First-principles data

Sr3LuFeO6 in R-3c
functional: r2SCAN meta-GGA
magnetic moment per atom: 0.00 μ_B/atom

Fe2PtPd2Ni3 in Pmm2
functional: DFT (PBEsol)
volume: 12.4 Å³ per atom

Hg1 Li3 in #221
functional: r2SCAN+rVV10
calculated bandgap: 0.00 eV

Co3 Ge1 Si2 Ti3 in #189, -0.8% biaxial strain in the (0001) plane
functional: MACE-MPA-0 (machine-learned potential)
strain energy E_s: 0.963 meV/atom
half-trace of the in-plane stress tensor (compression negative): -1.489 GPa

Sc2In2GaN5 in R3m
functional: revPBE
hole effective mass (harmonic mean over directions): 0.459 m₀

Ge2Si in P3m1
functional: r2SCAN meta-GGA
remark: without LO-TO splitting
highest-frequency Γ mode without LO–TO splitting: 408 cm^-1

In4Al2B2Sb3As5 in Amm2
functional: DFT-LDA
volume: 23.9 Å³ per atom

Zn2HfSnO6 in R3, -0.8% biaxial strain in the (11-20) plane
functional: DFT (PBEsol)
calculated bandgap: 2.67 eV

Hf1 Mo1 Te4, ultrathin sheet, +1.6% biaxial strain in its plane
functional: DFT (PBEsol)
strain energy E_s: 4.461 meV/atom
average in-plane stress (tensile positive): 1.212 N/m

Ga3 In3 O12 W1 in #146, +2% biaxial strain in the (0001) plane
functional: DFT (PBE)
strain energy E_s: 3.544 meV/atom
half-trace of the in-plane stress tensor (compression negative): 2.376 GPa

Ag2 Ge1 O3 in #36
functional: PBE+D3
remark: doubtful
N(E) within ~0.4 eV of E_F: 0.058 states/eV per atom

Ge1 N4 Si2 in #6, +1.5% shear strain between [010] and [100]
functional: DFT (PBE)
avg. NN distance r_NN: 1.763 angstrom
minimum first-shell distance around N: 1.727 angstrom
d_max from N to its first coordination shell: 1.849 angstrom

Bi1 Li2 Nb1 O6 in #146, +3.6% biaxial strain in the (0001) plane, other dimensions held
functional: HSE06@PBE
calculated bandgap: 2.55 eV

CuBiTe2 in R3m
functional: PET-OMat-S (machine-learned potential)
softest optical mode frequency at q = 0 (negative if unstable): 20.07 cm^-1

S6 Sn1 Ti1 Zr1, ultrathin sheet
functional: DFT (PBE)
formation enthalpy: -1.03 eV per atom

Al2 Co1 Rh1 in #12
functional: PET-OMat-S (machine-learned potential)
remark: not the ground state
G_VRH: 62.88 GPa
Hill Young's modulus E_H: 165.8 GPa
Hill-averaged Poisson ratio: 0.318
longitudinal wave velocity of the polycrystalline aggregate: 5.927 km s⁻¹
transverse elastic wave velocity in the polycrystal: 3.062 km s⁻¹
Debye temperature derived from elastic moduli: 430.1 K

Ga1 O6 Sc3 in #146, -1% biaxial strain in the (0001) plane
functional: r2SCAN meta-GGA
strain energy E_s: 2.943 meV/atom
half-trace of the in-plane stress tensor (compression negative): -3.971 GPa

W2SSe3, sheet
functional: DFT (PBEsol)
hole effective mass (harmonic mean over directions): 0.443 m₀

Cd2 Mg2 Se3 Te1 in #25
functional: DFT (PBE)
G_VRH: 14.74 GPa
Hill Young's modulus E_H: 39.57 GPa
Hill-averaged Poisson ratio: 0.343
longitudinal wave velocity of the polycrystalline aggregate: 3.731 km s⁻¹
transverse elastic wave velocity in the polycrystal: 1.825 km s⁻¹

Eu2 S1 Te1 in #123
functional: DFT (PBE)
a: 4.409 angstrom
lattice parameter c: 6.249 angstrom
density: 6.338 g/cm³
avg. NN distance r_NN: 3.118 angstrom

Ge1 Si11 in #5
functional: DFT-LDA
volume: 20.0 Å³ per atom

Al1 In1 O3 in #194, -2% biaxial strain in the (0001) plane
functional: MACE-MPA-0 (machine-learned potential)
volume: 11.0 Å³ per atom

Mg1 O2 Pb1, ultrathin sheet
functional: r2SCAN meta-GGA
remark: doubtful
CBM depth below vacuum: 1.87 eV

MgSn5O6 in Cm
functional: SevenNet-l3i5+D3(BJ) (machine-learned potential)
remark: without LO-TO splitting
highest-frequency Γ mode without LO–TO splitting: 518 cm^-1